Simulation summary

According to r2SCAN, IrBa2NaO6 in Fm-3m has a density of 6.86 g/cm³, an energy above competing phases of -62 meV/atom, a cohesive energy of 4.91 eV/atom and a states at Fermi level of 0.58 per eV per atom.
According to r2SCAN, Mn2KAsS in Pnma has a density of 3.82 g/cm³, an energy above competing phases of 87 meV/atom and a cohesive energy of 3.49 eV/atom.
At the r2SCAN+rVV10 level, MgNaAs in R-3m shows a density of 2.94 g/cm³ and a cohesive energy of 2.77 eV/atom.
According to r2SCAN, hexagonal Laves phase Os2Lu (treated as non-magnetic) has a density of 17.79 g/cm³, a cohesive energy of 7.26 eV/atom and a states at Fermi level of 0.988 per eV per atom.
At the r2SCAN level, InCuTe2 in I-42d shows a density of 5.94 g/cm³ and an energy above competing phases of -46 meV/atom. In the lab, it shows a density of 6.1 g/cm³ (chalcopyrite).
According to r2SCAN, NaCu3S3 in P3m1 (no spin) has a density of 4.19 g/cm³, a cohesive energy of 3.55 eV/atom and a states at Fermi level of 0.737 per eV per atom.
According to r2SCAN+U, CoNiF6 in C2/c has a density of 4.07 g/cm³ and an energy above competing phases of 52 meV/atom.
At the r2SCAN level, Eu2H2ICl in P4/nmm shows a density of 5.85 g/cm³, an energy above competing phases of 28 meV/atom, a cohesive energy of 3.45 eV/atom and a states at Fermi level of 0.09 per eV per atom.
According to r2SCAN, V2CN in R-3m has a density of 6.01 g/cm³, an energy above competing phases of 115 meV/atom, a cohesive energy of 6.30 eV/atom and a states at Fermi level of 0.44 per eV per atom.
According to r2SCAN, Be2Co5Mn in R-3m has a density of 7.54 g/cm³, a cohesive energy of 4.40 eV/atom and a states at Fermi level of 0.67 per eV per atom.
At the r2SCAN level, CeOF2 in P21/c (no spin) shows a density of 6.31 g/cm³ and a cohesive energy of 6.03 eV/atom.
At the r2SCAN level, InRbTe2 in I4/mcm shows a density of 5.06 g/cm³, an energy above competing phases of -67 meV/atom and a cohesive energy of 2.83 eV/atom.